When a neutral Li interstitial defect (Li_i) in tetragonal Al2Ga3Sc3N8 (space group #81) (32-atom supercell, elemental reference states) is calculated with r2SCAN, the defect formation enthalpy ΔHf is 1.5 eV. We ran r2SCAN on a neutral Ir vacancy (next to 8 Ir and 4 Pt) in FeIr6Pt (space group P4/mmm) (32-atom cell, from the pure elements) and found that its defect formation enthalpy ΔHf is 1.0 eV. When the neutral Rh vacancy (VRh) (next to 2 Pt and 10 Rh) in hexagonal PtRh5 (space group #189) (36-atom supercell, Rh-rich conditions) is calculated with PBEsol, the defect formation enthalpy ΔHf is 1.6 eV. We ran MS1 on the neutral Nb vacancy (VNb) in hexagonal CuNbSe2 (space group #186) (32-atom supercell, elemental reference states) (remark: doubtful: it includes the strain energy of another functional's geometry) and found that its defect formation enthalpy ΔHf is 3.1 eV. When a neutral Au-on-Zn antisite in Y4Au3Zn (space group P4/mmm) (32-atom cell, from the pure elements) is calculated with r2SCAN+SOC (remark: doubtful: it includes the strain energy of another functional's geometry), the defect formation enthalpy ΔHf is -1.0 eV. We ran r2SCAN+rVV10 on the neutral Fe vacancy (VFe) in tetragonal Al2MnFe (space group #123) (32-atom supercell, elemental reference states) (remark: doubtful: it relaxed to a cell whose proportions differ from the given one's by over 8%) and found that its defect formation enthalpy ΔHf is 0.4 eV. We ran LDA on a neutral Mo vacancy in VNbMo2O10 (space group P4mm) (28-atom cell, from the pure elements) (remark: doubtful: it includes the strain energy of another functional's geometry) and found that its defect formation enthalpy ΔHf is 8.9 eV. When the neutral Y vacancy (VY) (next to 1 Ge, 2 S and 3 Se) in triclinic Y6Ge2Se3S (space group #2) (36-atom supercell, elemental reference states) is calculated with r2SCAN+SOC (remark: doubtful: it includes the strain energy of another functional's geometry), the defect formation enthalpy ΔHf is 2.2 eV. When the neutral Ga vacancy (VGa) in cubic GaCa3N (space group #221) (35-atom supercell, elemental reference states) is calculated with r2SCAN, the defect formation enthalpy ΔHf is 0.8 eV. We ran optB88-vdW on a neutral native Ge interstitial (Ge_i) in rhombohedral CrMn2GeS6 (space group #146) (30-atom supercell, elemental reference states) (remark: doubtful: it includes the strain energy of another functional's geometry) and found that its defect formation enthalpy ΔHf is 2.4 eV. We ran AM05 on the neutral Ni vacancy (VNi) (site 2 of 2) in hexagonal SnInNi6 (space group #187) (24-atom supercell, elemental reference states) (remark: doubtful: it includes the strain energy of another functional's geometry) and found that its defect formation enthalpy ΔHf is 1.0 eV. When a neutral Si antisite on the Sn site (SiSn) (site 2 of 3) in trigonal Sn3Ge2Si3 (space group #156) (32-atom supercell, elemental reference states) is calculated with r2SCAN, the defect formation enthalpy ΔHf is -0.1 eV. When a neutral Ca vacancy in CaAuAl (space group Pnma) (24-atom cell, from the pure elements) is calculated with r2SCAN, the defect formation enthalpy ΔHf is 2.5 eV. When the neutral Ir vacancy (Vac_Ir) in cubic IrV6Ge (space group #200) (32-atom supercell, elemental reference states) is calculated with PBEsol, the defect formation enthalpy ΔHf is 5.1 eV. We ran MACE-MPA-0 (machine-learned potential) on the neutral Fe vacancy (VFe) (site 6 of 6) in monoclinic Ni4PtCoFe6 (space group #8) (36-atom supercell, elemental reference states) and found that its defect formation enthalpy ΔHf is 1.6 eV. We ran PBEsol on a neutral Au vacancy in HfAuAl (space group P-6m2) (36-atom cell, from the pure elements) and found that its defect formation enthalpy ΔHf is 2.7 eV.